[r2SCAN meta-GGA] monoclinic CuPtTeO6 (space group C2/c), calculated at 600 K: median mean free path of heat-carrying phonons = 18 nm, median phonon group velocity (heat-carrying modes) = 2.8 km/s, thermal-conductivity-weighted median phonon lifetime = 5.8 ps
[r2SCAN+rVV10 and r2SCAN] trigonal P2TeO6F2 (space group P-3): strongest IR peak position = 996 cm^-1, maximum IR mode intensity = 7110 km/mol, combined IR intensity of all vibrational modes = 11814 km/mol, highest infrared-active longitudinal optical mode frequency = 1182 cm^-1
[r2SCAN meta-GGA] tetragonal Zr3Pd4Bi2Sb2 (space group I-42m): electron Fröhlich parameter αe = 0.132, stabilisation energy of the electron polaron = 3.2 meV, electron effective mass including polaronic renormalisation = 0.55 m₀, αh = 0.179, h⁺ polaron binding energy = 4.3 meV, m_pol (holes) = 0.89 m₀
[r2SCAN+rVV10] trigonal Gd2GeCl2 (space group P-3m1), calculated at 300 K: median mean free path of heat-carrying phonons = 36 nm, median phonon group velocity (heat-carrying modes) = 2.0 km/s, thermal-conductivity-weighted median phonon lifetime = 17 ps
[HSE06 + SOC] orthorhombic In2Te3 (space group Imm2): ni at 600 K = 3.6e+15 per cm³, ni at 900 K = 1.5e+17 per cm³
[HSE06 + SOC] monoclinic Ba2SrGa2As4 (space group C2/m): σ3/τ (undoped, 300 K) = 0.00020 ×10¹⁸ per Ω m s, σ3/τ (undoped, 600 K) = 0.038 ×10¹⁸ per Ω m s, σ3/τ (undoped, 900 K) = 0.25 ×10¹⁸ per Ω m s
[HSE06 hybrid DFT] monoclinic NaEr(PO4)F (space group C2/m), hole transport (remark: The holes are so heavy that they may hop rather than move in bands, which the calculation assumes): Seebeck coefficient at 600 K and a carrier concentration of 1e+18 cm⁻³ = 862 μV/K, Seebeck coefficient at 600 K and a carrier concentration of 1e+19 cm⁻³ = 664 μV/K, Seebeck coefficient at 600 K and a carrier concentration of 1e+20 cm⁻³ = 465 μV/K, Seebeck coefficient at 600 K and a carrier concentration of 1e+21 cm⁻³ = 267 μV/K
[r2SCAN+rVV10] hexagonal W2Se3S (space group P-6m2): orientation-averaged linear expansion coefficient α(300 K) = 7.4 ppm/K, mean CLTE, 300 K to 1000 K = 7.8 ppm/K, fully quasi-harmonic thermal expansion coefficient at 300 K = 7.8 ppm/K, average Gruneisen parameter at 300 K = 0.46, isochoric temperature derivative of pressure at 300 K = 0.86 MPa/K, ZPE-induced relative change in equilibrium volume = 0.28 % of volume
[HSE06 + SOC] rhombohedral AgBS2 (space group R3c), electrons as charge carriers: Seebeck coefficient at 600 K and a carrier concentration of 1e+18 cm⁻³ = -734 μV/K, Seebeck coefficient at 600 K and a carrier concentration of 1e+19 cm⁻³ = -536 μV/K, Seebeck coefficient at 600 K and a carrier concentration of 1e+20 cm⁻³ = -338 μV/K, Seebeck coefficient at 600 K and a carrier concentration of 1e+21 cm⁻³ = -143 μV/K
[r2SCAN meta-GGA] monoclinic Pu2(CN2)3 (space group C2/m): Pu rms displacement from equilibrium along a, ⟨u_a²⟩^(1/2), at 298 K = 0.080 Å, rms vibrational amplitude of Pu in the b direction at 298 K = 0.079 Å, square root of the c-axis mean-square displacement (MSD) of Pu at 298 K = 0.074 Å, C rms displacement from equilibrium along a, ⟨u_a²⟩^(1/2), at 298 K = 0.095 Å, rms vibrational amplitude of C in the b direction at 298 K = 0.104 Å, square root of the c-axis mean-square displacement (MSD) of C at 298 K = 0.076 Å
[HSE06 + SOC] SrCuSbTe3 (space group P21/m): ratio of electrical conductivity to relaxation time at 600 K without doping = 0.0018 ×10¹⁸ per Ω m s, ratio of electrical conductivity to relaxation time at 900 K without doping = 0.045 ×10¹⁸ per Ω m s
[HSE06 + SOC] hexagonal Na2O2 (space group P-62m), hole transport: Seebeck coefficient at 900 K and a carrier concentration of 1e+18 cm⁻³ = 849 μV/K, Seebeck coefficient at 900 K and a carrier concentration of 1e+19 cm⁻³ = 650 μV/K, Seebeck coefficient at 900 K and a carrier concentration of 1e+20 cm⁻³ = 452 μV/K, Seebeck coefficient at 900 K and a carrier concentration of 1e+21 cm⁻³ = 258 μV/K
[r2SCAN meta-GGA] orthorhombic CaGeS2 (space group Pmc21), calculated at 300 K: median vg of heat-carrying phonons along the κ_max direction = 2.2 km/s, median lifetime of the phonons responsible for heat conduction along the easiest heat-flow direction = 3.5 ps
[r2SCAN meta-GGA] orthorhombic NaLi3Si6 (space group Pnma): ⟨ωph⟩ = 273 cm^-1, Debye temperature from the mean phonon frequency = 523 K, widest gap in the phonon density of states = 0 cm^-1, ZPVE = 50.7 meV per atom, specific isochoric heat capacity cv at T = 298 K = 1.00 J/(g K)
[r2SCAN+rVV10] CsMnP (space group P4/nmm): closest Mn–P contact distance = 2.49 Å, closest Cs–P contact distance = 3.47 Å
[r2SCAN meta-GGA] Ca2PtGe3 (space group P6/mmm): resistivity temperature coefficient α at 300 K = 0.36 % per K, resistivity ρ at T = 77 K = 6.0 micro-ohm cm, 8 nm wire resistivity at 300 K along the best of three axes = 43 micro-ohm cm, current-weighted carrier mean free path ℓ (300 K) = 10 nm, transport relaxation time τtr (Drude model, 300 K) = 13 fs, κel at 300 K from the Wiedemann–Franz relation = 22 W/(m·K)